First-principles data

Within r2SCAN+rVV10, Cs$_{3}$Am$_{2}$Cl$_{8}$ (space group P-1, No. 2) is found to have a calculated E$_{g}$ (insulating spin channel) of 5.49 eV.
Within r2SCAN+rVV10 shifted to the HSE06 gap, InPS$_{4}$ (space group P-42c, No. 112) is found to have a refractive index perpendicular to the c axis at 589 nm of 2.33 and a n (E ∥ c, λ = 589 nm) of 2.19. When InPS4 (I-4) is measured, the refractive index is 2.3784 (at 577 nm, in the basal plane) and the refractive index is 2.5125 (at 508.6 nm, along c).